Zn2AsPO7 in Cm
functional: r2SCAN
enthalpy of formation: -1.8 eV atom⁻¹

Cs2CuF5 in P4/mmm
functional: r2SCAN
minimum Cu–F interatomic distance: 1.88 Å
minimum Cs–F interatomic distance: 3.07 Å

Fr2PaF6 in P-3m1
functional: r2SCAN
6d-projected electron count per Pa site in the occupied bands: 1.2
mean energy of the filled protactinium 6d states measured from the valence band edge: -7.30 eV
5f-projected electron count per Pa site in the occupied bands: 1.8
mean energy of the filled protactinium 5f states measured from the valence band edge: -2.65 eV
2p-projected electron count per F site in the occupied bands: 5.5
mean energy of the filled fluorine 2p states measured from the valence band edge: -6.42 eV

Y2AsO in Pmmn
functional: r2SCAN
4d-projected electron count per Y site in the occupied bands: 1.8
centroid of the occupied Y 4d PDOS (EF = 0): -3.43 eV
4s-projected electron count per As site in the occupied bands: 1.5
centroid of the occupied As 4s PDOS (EF = 0): -11.14 eV
4p-projected electron count per As site in the occupied bands: 4.0
centroid of the occupied As 4p PDOS (EF = 0): -3.09 eV

Rb2NiBr4Cl2 in I4/mmm
functional: r²SCAN+U+rVV10
interband part of Im ε(ω) at a photon energy of 3 eV: 3.0
interband part of Im ε(ω) at a photon energy of 5 eV: 1.1

YCo6Zn6 in Immm
functional: r²SCAN + spin-orbit coupling
magnetization due to electron spin: 0.58 T

KTeS3 in P-1
functional: r²SCAN+rVV10
hole mass mh at 11 degrees from [101]: 1.4 m0
hole mass mh at 7 degrees from [10−1]: 2.9 m0
hole effective mass at 7° from the normal to the ac plane: 12 m0

KAc4F13 in I-4
functional: r2SCAN
distance to the convex hull: 7 meV/atom
cohesion energy: 5.86 eV atom⁻¹
calculated density: 7.08 g/cc
formation energy E_f calculated with spin–orbit coupling (SOC): -4.389 eV atom⁻¹